Computed values

When tetragonal ordered Nb0.5Ta0.5 in P4/mmm is calculated with GGA-PBE, the ρ_calc is 12.28 g/cm³, the avg. NN distance rNN is 2.764 Å, the lattice parameter along the a axis is 2.764 Å, the lattice parameter c is 4.847 Å and the ⟨dNN⟩ (Nb site, 12-fold coordination) is 2.997 Å.
When Ba2SiNbS6 in P-3m1 is calculated with GGA-PBEsol, the ρ_calc is 4.466 g/cm³, the avg. NN distance rNN is 2.531 Å, the lattice parameter along the a axis is 6.685 Å, the lattice parameter c is 5.649 Å and the ⟨dNN⟩ (Nb site, 6-fold coordination) is 2.456 Å.
We ran GGA-PBEsol on ZrSi2C2Sn in P3m1 and found that its ρ_calc is 5.162 g/cm³, its avg. NN distance rNN is 2.043 Å, its lattice parameter along the a axis is 3.215 Å, its lattice parameter c is 10.43 Å and its ⟨dNN⟩ (Zr site, 3-fold coordination) is 2.775 Å.
We ran GGA-PBE on rhombohedral Al2Au3Pd3 in R-3m and found that its ρ_calc is 11.87 g/cm³, its avg. NN distance rNN is 2.653 Å, its lattice parameter along the a axis is 4.326 Å, its lattice parameter c is 24.96 Å and its ⟨dNN⟩ (Al site, 10-fold coordination) is 2.742 Å.
We ran GGA-PBEsol on CoPt3Sn4 in R3m and found that its ρ_calc is 12.79 g/cm³, its avg. NN distance rNN is 2.634 Å, its lattice parameter along the a axis is 8.334 Å, its lattice parameter c is 7.249 Å and its ⟨dNN⟩ (Pt site, 13-fold coordination) is 3.088 Å.
We ran PBE+D3(BJ) on trigonal NbZrSe4 in P-3m1 and found that its ρ_calc is 6.195 g/cm³, its avg. NN distance rNN is 2.640 Å, its lattice parameter along the a axis is 3.579 Å, its lattice parameter c is 24.16 Å and its ⟨dNN⟩ (Nb site, 6-fold coordination) is 2.622 Å.
We ran GGA-PBE on PbSiCSn in P3m1 and found that its ρ_calc is 6.598 g/cm³, its avg. NN distance rNN is 2.300 Å, its lattice parameter along the a axis is 3.963 Å, its lattice parameter c is 13.54 Å and its Pb-site bond distance averaged over the first neighbor shell is 2.623 Å.
Experiment gives HfTe2 (P-3m1) a = 3.949, c = 6.651 Å (octahedral, metal-rich sample). We ran PBE+D3(BJ) on trigonal HfTe2 in P-3m1 and found that its ρ_calc is 8.402 g/cm³, its avg. NN distance rNN is 2.870 Å, its lattice parameter along the a axis is 3.882 Å, its lattice parameter c is 6.567 Å and its ⟨dNN⟩ (Hf site, 6-fold coordination) is 2.870 Å.
We ran GGA-PBE on KYSTe in R3m and found that its ρ_calc is 3.881 g/cm³, its avg. NN distance rNN is 2.996 Å, its lattice parameter along the a axis is 4.252 Å, its lattice parameter c is 23.59 Å and its ⟨dNN⟩ (Y site, 6-fold coordination) is 2.942 Å.
Experimentally, MgSiO3 (R-3) has a density of 3.8 g/cm³ (akimotoite) and a = 4.736, c = 13.55 Å (akimotoite (ilmenite type), 298 K). We ran GGA-PBEsol on ilmenite-type MgSiO3 and found that its ρ_calc is 3.772 g/cm³, its avg. NN distance rNN is 1.817 Å, its lattice parameter along the a axis is 4.746 Å, its lattice parameter c is 13.59 Å and its ⟨dNN⟩ (Si site, 6-fold coordination) is 1.802 Å.
We ran GGA-PBEsol on Sn3S2Se in C2/c and found that its ρ_calc is 5.659 g/cm³, its avg. NN distance rNN is 2.862 Å, its lattice parameter along the a axis is 7.092 Å, its b-axis lattice constant is 12.34 Å, its lattice parameter c is 7.110 Å and its conventional-cell β is 109.6 °.
When trigonal InGa5Sb6 in P3m1 is calculated with r²SCAN, the ρ_calc is 5.525 g/cm³, the avg. NN distance rNN is 2.665 Å, the lattice parameter along the a axis is 4.389 Å, the lattice parameter c is 21.51 Å and the ⟨dNN⟩ (Sb site, 4-fold coordination) is 2.689 Å.